First-principles data

Compound, Space group, Case, experiment, Method, Remark, Result
Ti3RhZn2, "P4mm, tetragonal", "Zn-site Hg (next to 1 Rh, 9 Ti and 4 Zn), 1 in 8", -, r2SCAN+SOC, -, DOS near EF (about ±0.4 eV) 0.697 states/eV per atom
Mo2SSeTe2, -, "Se-site Cl in a sheet, 1 in 6", -, HSE, doubtful: it includes the strain energy of another functional's geometry, ΔE_sub 1.25 eV
VPd2Cu, P4/mmm, "(110) surface, 3.8 Å film", -, DFT-LDA, doubtful: it includes the strain energy of another functional's geometry, surface formation energy 2.53 J m-2
Sn3CdS4, "Pm-3m, cubic", -, -, r²SCAN, -, lattice parameter a 5.722 Å; density 5.291 g/cc; mean NN distance 2.861 Å; average distance between Sn and its 6 nearest neighbours 2.861 Å
Sc2MnRh5B2, "P4/mbm, tetragonal", "Mn-site Co, 1 in 4", -, r²SCAN, not the ground state, lattice parameter a 9.303 Å; lattice constant c 3.053 Å; average of the 8 shortest interatomic distances from the doping site 2.592 Å; ΔV_atom/V_atom -0.363 %
Ba7Sb4O, C2/m, "(010) surface, 8.5 Å film", -, HSE, -, E_vac − E_CBM 2.26 eV
Ga2SSe2, "Cm, monoclinic", "(010) slab, 11.3 Å film", -, GGA-PBEsol, -, surface formation energy 0.34 J m-2
FrLi2As, Pmmn, -, -, r2SCAN+D3(BJ)+SOC, doubtful, reciprocal of the direction-averaged inverse hole effective mass 0.433 m0
rock-salt CaO, Fm-3m, "As substituting for O, 1 in 16", undoped CaO (Fm-3m): band gap = 7.0 eV, r2SCAN+D3(BJ)-ATM, -, computed width of the largest electronic gap close to EF 2.687 eV; computed electronic gap between occupied and empty levels 0.000 eV
Mg7Sc, "Fm-3m, cubic", -, -, r2SCAN-L, -, DOS near EF (about ±0.4 eV) 0.727 states/eV per atom
SrNi2In2, "C2/m, monoclinic", "(110) slab, 11.4 Å film", -, HSE, -, computed band gap Eg 0.00 eV
Sc8PdCu2, "C2/m, monoclinic", "neutral missing Cu atom, 33-atom cell, from the pure elements", -, PET-OMat-S (machine-learned potential), -, formation energy 1.30 eV
Cu2InGaSe4, "I-42m, tetragonal", "Ga-site Cd, 1 in 4", -, GAM, -, ΔE_sub 0.63 eV
Li2RuSnO6, "Pnn2, orthorhombic", -, -, r²SCAN, -, lattice parameter a 4.907 Å; unit cell dimension b 5.190 Å; lattice constant c 8.445 Å; density 5.091 g/cc; mean NN distance 1.927 Å; min. internuclear distance 1.882 Å
PdIr2Si2, C2/m, -, -, r²SCAN, -, average volume per atom 14.4 A^3/atom
ZrNbSe4, "P2/m, monoclinic", "nanosheet, 2 layers", -, rev-vdW-DF2, -, computed band gap Eg 0.00 eV
Ag2In2GeO6, "C2/m, monoclinic", -, -, DFT-LDA, doubtful: it includes the strain energy of another functional's geometry, heat of formation -1.43 eV/atom
Rh2Sn, "Pnma, orthorhombic", "(110) slab, 6.7 Å film", -, r²SCAN, -, workfunction 4.47 eV
La2Ag2Al3, "C2/m, monoclinic", "Al-site Pb (5-fold site), 1 in 12", -, r²SCAN, -, lattice parameter a 11.07 Å; unit cell dimension b 4.626 Å; lattice constant c 6.920 Å; average of the 5 shortest interatomic distances from the doping site 2.908 Å; ΔV_atom/V_atom 1.730 %
Sn6Te4S5, "P1, triclinic", -, -, rev-vdW-DF2, -, computed band gap Eg 0.00 eV
IrAsSe, "P213, cubic", -, -, GGA-PBEsol, -, average volume per atom 17.5 A^3/atom
Sr2Pt3AuAs4, P-4m2, "neutral Sr-on-Pt antisite (4-fold site), 40-atom cell, from the pure elements", -, r2SCAN+SOC, doubtful: it includes the strain energy of another functional's geometry, formation energy -0.58 eV
NaGeSbO5, C2/c, "N substituting for O (site 2 of 3), 1 in 20", -, HSE, -, ΔE_sub 4.88 eV
Ti3Te5, "P-1, triclinic", "Te-site P (site 4 of 5), 1 in 20", -, r2SCAN+SOC, -, DOS near EF (about ±0.4 eV) 0.650 states/eV per atom
Ti4C2SbP, P-6m2, "neutral P vacancy, 32-atom cell", -, AM05, -, DOS near EF (about ±0.4 eV) 0.562 states/eV per atom
YZn4Ga, Cmmm, -, -, PET-OMAD-S (machine-learned potential), -, average volume per atom 16.6 A^3/atom
FePt2, "I4/mmm, tetragonal", "(001) slab, 22.6 Å film", -, r²SCAN, -, magnetic moment 1.33 Bohr magnetons per atom
CoAl2Si2, "C2/m, monoclinic", "(010) slab, 3.7 Å film", -, HSE, -, computed band gap Eg 0.00 eV
Ba2TiSe4, "P21/m, monoclinic", "neutral missing Se atom (site 2 of 3), 28-atom cell", -, HSE, -, computed width of the largest electronic gap close to EF 1.200 eV; computed electronic gap between occupied and empty levels 1.122 eV; net spin magnetization integrated over the cell 2 μB; largest local spin magnetic moment μ_spin 1.247 μB
SrLu2O4, I41/amd, "S substituting for O, 1 in 16", -, r²SCAN, -, lattice parameter a 6.870 Å; lattice constant c 9.699 Å; average of the 4 shortest interatomic distances from the doping site 2.671 Å; ΔV_atom/V_atom 2.373 %
V3B2, "P4/mbm, tetragonal", "(100) slab, 5.7 Å film", -, PET-OMat-S (machine-learned potential), -, surface formation energy 3.73 J m-2
WPt8, "I4/mmm, tetragonal", "(001) slab, 3.9 Å film", -, WC, -, workfunction 5.44 eV